Computed values

| Formula | System | Method | Remark | Energy change on adsorption of the intact molecule (negative if bound) [eV] |
|---|---|---|---|---|
| Si(100)-(2×1) with two H per dimer, one on each dimer atom | MoCl5 adsorbed on a full inhibitor layer of butylphosphonic acid (bound by BuPO3H2 + H* → PC4H10O3* + H2; 5.1 per nm²), supercell area of 1.18 nm² | r2SCAN+rVV10 | not checked against measurements | -0.64 |